Rb3Mg2US6 [C2/m] by r²SCAN+rVV10 → EFG Vzz (Mg) 0.192 ×10²¹ V/m², magnesium electric field gradient (EFG) asymmetry parameter 0.36, absolute value of the nuclear quadrupole coupling constant of magnesium 0.925 MHz, maximum magnesium nuclear quadrupole resonance (NQR) frequency 0.271 MHz
AlRhNpO6 [P42nm] by r²SCAN+U → EFG Vzz (Al) -0.68 ×10²¹ V/m², aluminum electric field gradient (EFG) asymmetry parameter 0.32, absolute value of the nuclear quadrupole coupling constant of aluminum 2.43 MHz, maximum aluminum nuclear quadrupole resonance (NQR) frequency 0.713 MHz, EFG Vzz (Rh) 3.63 ×10²¹ V/m², rhodium electric field gradient (EFG) asymmetry parameter 0.41
ordered In0.5Ga0.5CrO3 [R3] by r²SCAN+U → EFG Vzz (In) 8.68 ×10²¹ V/m², indium electric field gradient (EFG) asymmetry parameter 0.00, absolute value of the nuclear quadrupole coupling constant of indium 162 MHz, maximum indium nuclear quadrupole resonance (NQR) frequency 27.0 MHz, EFG Vzz (Ga) 2.99 ×10²¹ V/m², gallium electric field gradient (EFG) asymmetry parameter 0.00
C23H29O4P [P1] by r²SCAN+rVV10 → EFG Vzz (P) 5.68 ×10²¹ V/m², phosphorus electric field gradient (EFG) asymmetry parameter 0.37
ScNiRuSi2 [I-4m2] by DFT-r2SCAN → EFG Vzz (Sc) -1.17 ×10²¹ V/m², scandium electric field gradient (EFG) asymmetry parameter 0.00, absolute value of the nuclear quadrupole coupling constant of scandium 6.24 MHz, maximum scandium nuclear quadrupole resonance (NQR) frequency 1.34 MHz, EFG Vzz (Ni) -0.04 ×10²¹ V/m², EFG Vzz (Ru) -1.16 ×10²¹ V/m²
NaTlCd2Cl6 [C2/c] by r²SCAN+rVV10 → EFG Vzz (Cd) -7.20 ×10²¹ V/m², cadmium electric field gradient (EFG) asymmetry parameter 0.61
Cu2CdSiTe2Se2 [Fmm2] by r²SCAN+rVV10 → EFG Vzz (Si) 0.35 ×10²¹ V/m², silicon electric field gradient (EFG) asymmetry parameter 0.64, EFG Vzz (Te) 37.7 ×10²¹ V/m², tellurium electric field gradient (EFG) asymmetry parameter 0.58, EFG Vzz (Se) 23.3 ×10²¹ V/m², selenium electric field gradient (EFG) asymmetry parameter 0.02
FeRh2Ir [Cm] by DFT-r2SCAN → EFG Vzz (Fe) 1.20 ×10²¹ V/m², iron electric field gradient (EFG) asymmetry parameter 0.69
PdN2Se [Cmcm] by r²SCAN+rVV10 → EFG Vzz (N) -11.5 ×10²¹ V/m², nitrogen electric field gradient (EFG) asymmetry parameter 0.00, absolute value of the nuclear quadrupole coupling constant of nitrogen 5.69 MHz, maximum nitrogen nuclear quadrupole resonance (NQR) frequency 4.27 MHz, EFG Vzz (Se) 7.08 ×10²¹ V/m², selenium electric field gradient (EFG) asymmetry parameter 0.92
Ga2O3 [R-3] by DFT-r2SCAN → EFG Vzz (O) -5.24 ×10²¹ V/m², oxygen electric field gradient (EFG) asymmetry parameter 0.41, absolute value of the nuclear quadrupole coupling constant of oxygen 3.24 MHz, maximum oxygen nuclear quadrupole resonance (NQR) frequency 0.944 MHz
VPd4Pt3 [Immm] by DFT-r2SCAN → EFG Vzz (V) -1.84 ×10²¹ V/m², vanadium electric field gradient (EFG) asymmetry parameter 0.43, absolute value of the nuclear quadrupole coupling constant of vanadium 2.31 MHz, maximum vanadium nuclear quadrupole resonance (NQR) frequency 0.487 MHz
C14H16Cl2N2O6 [P-1] by r²SCAN+rVV10 → EFG Vzz (N) -5.91 ×10²¹ V/m², nitrogen electric field gradient (EFG) asymmetry parameter 0.37, absolute value of the nuclear quadrupole coupling constant of nitrogen 2.92 MHz, maximum nitrogen nuclear quadrupole resonance (NQR) frequency 2.46 MHz, EFG Vzz (Cl) 36.8 ×10²¹ V/m², chlorine electric field gradient (EFG) asymmetry parameter 0.14